Calculated properties

HSE06 gives interstitial N next to interstitial N in wurtzite AlN (P63mc) (charge +1, spin 1/2, about C1 symmetry, nucleus: N with 2 N at 1.34 to 1.39 Å and 1 Al at 1.78 Å, part of the defect, 1.34 Å from the atom with the most spin) a site-projected net spin of p character (PAW sphere) of 0.225 electrons.
HSE06 gives a Re-for-Al substitution in alpha-Al2O3 (R-3c) (charge +2, spin 1, about C1 symmetry, nucleus: O with 3 Al at 1.88 to 2.05 Å and 1 Re at 1.95 Å, 1.95 Å from the atom with the most spin) a site-projected net spin of p character (PAW sphere) of 0.075 electrons.